Q: What does rev-vdW-DF2 on r²SCAN+rVV10 geometries give for single Pt atom on freestanding graphene with a divacancy whose 4 edge carbons each bind a single H (remark: not checked against measurements; a trap on the path costs more to leave; the highest hop lies on one face, not in the crossing)?
A: The energy barrier for passing through the monolayer from the landing site is 0.96 eV.

Task: estimate the HSE06 on r²SCAN+rVV10 geometries result for the noncentrosymmetric orthorhombic Pca2₁ polymorph of Hf0.5Zr0.5O2 ((111) film, equibiaxial strain +1%, one SQS realization (Hf16Zr16O64), lowest unconstrained path found for polarization switching in 32 f.u.) (remark: not checked against measurements).
Answer: energy barrier for polarization reversal 66.3 meV per formula unit

Task: estimate the PBE0-D3(BJ) result for gaseous BCl2(NHEt).
Answer: B-Cl bond distance, center to ligand 1.763 angstrom, B-N bond distance, center to ligand 1.383 angstrom, central B atomic charge from intrinsic atomic orbitals 0.23 e and QTAIM charge on the central B 2.13 e

Task: estimate the B2GP-PLYP-D3(BJ)//ωB97X-D3(BJ) result for the gas-phase dissociative ionization e⁻ + MoCp(allyl)(CO)2 → MoCp(allyl)(CO) + CO⁺ + 2 e⁻ (remark: not checked against measurements; a ground state's spin is unsure).
Answer: 0 K thermochemical limit for the reaction 16.30 eV

Task: estimate the ωB97M-V//ωB97X-D3(BJ) result for the gas-phase dissociation APTES⁺ → Si(OEt)3 + NH2CH2CH2CH2⁺ (rearranged) (parent molecule: (3-aminopropyl)triethoxysilane) (remark: not checked against measurements).
Answer: dissociation energy (T = 0 K) 1.99 eV

Q: What does r²SCAN+rVV10 give for the etch step (*N)2(*NH)SnF + HF(g) + H2O(g) → (*N)2SnF2···*NH2 + H2O(g) (HF adding across the Sn-N back bond (to *NH), with H2O as the proton's relay; Sn in place of the reacting Si atom) on β-Si3N4(0001) with 6.0 NH2 and 6.0 NH per nm² (1.50 nm² cell) (remark: not checked against measurements)?
A: The simultaneous adsorption energy of both reactant molecules (below zero when bound) is -1.37 eV, the energy of the separated products relative to the separated reactants is -1.29 eV, the energy of reaction from infinitely separated reactants to surface-bound products prior to desorption is -1.81 eV and the desorption energy E_des of the volatile product is 0.52 eV.

Q: What does r²SCAN-D4//PBE0-D3(BJ) give for the gas-phase reaction Zr(OMe)4 + H2S → Zr(OMe)3(SH) + MeOH (remark: not checked against measurements; the saddle lies below the separated products; the barrier from the reactants' complex may be much higher)?
A: The enthalpy of activation, ΔH‡, at T = 298 K for a single step, with separated reactants as the zero of enthalpy is -2.5 kJ/mol.

Task: estimate the ωB97M-V/C-PCM//B3LYP-D4 result for the neutral aqueous hydrolysis of Ge(OH)3-H at the Ge–H bond (associative reaction in pure water with 3 more waters included explicitly) (remark: this method missed its lab check; the change with temperature is unreliable; ωB97M-V's barriers for Ge and SiGe are far above those from measured etch rates).
Answer: log10 of the pseudo-first-order Eyring rate constant per bond in s⁻¹ at 80 °C in pure water -9.7 and log10 of the pseudo-first-order Eyring rate constant per bond in s⁻¹ at 160 °C in pure water -7.1

Task: estimate the HSE06 on r²SCAN geometries result for an O atom (bonded to 1 In, 1 Ga and 2 Zn; 3.79 Å from the defect) at an O vacancy (charge +2; the missing O was bonded to 1 In, 1 Ga and 2 Zn; nearest metals Zn at 2.1 Å, Zn at 2.3 Å, In at 2.5 Å, Zn at 3.0 Å and Ga at 3.1 Å) in amorphous phase of InGaZnO4 (3 K/ps quench) (remark: such values missed their lab check; a learned potential made the glass; includes a lasting rearrangement of the glass).
Answer: ¹⁷O QCC (C_Q) 3.49 MHz

Q: What does r²SCAN with HSE06 band edges + a hydrogenic model with r²SCAN's band mass give for As(In) in wurtzite InN (P6_3mc) (remark: an unsure finite-size correction; this method missed its lab check)?
A: The E(2+/+) - E_VBM is 0.66 eV, the E_CBM - E(2+/+) is 0.02 eV, the E(+/0) - E_VBM is 0.67 eV and the E_CBM - E(+/0) is 0.01 eV.

Q: What does rev-vdW-DF2//r²SCAN+rVV10 give for the reaction [S]* + Hf(OiPr)4 → OiPr* + [S]Hf(OiPr)3* (Hf(OiPr)4 = tetraisopropoxohafnium) at a full inhibitor layer of butanethiol (bound by BuSH → C4H9* + S* + ½ H2; 2.7 per nm²) on bare W(110) surface (surface cell area 1.48 nm²) (remark: not checked against measurements; an unconfirmed saddle; its electronic state is in doubt)?
A: The ΔE‡ (from the adsorbed state) is 1.22 eV.

Task: estimate the r²SCAN+rVV10 result for tetragonal (P42/nmc) HfO2:La with La at a cation-site fraction of 6.25% and compensating V_O at an O-site fraction of 1.56% (coherent with the (111) plane of the polar phase at -1% biaxial strain, in its own most stable orientation, one SQS supercell (Hf30La2O63)) (remark: the tetragonal cell is distorted, and is tetragonal only on average).
Answer: average Bader charge of La 2.15 e, average Bader charge of Hf 2.73 e and average Bader charge of O -1.37 e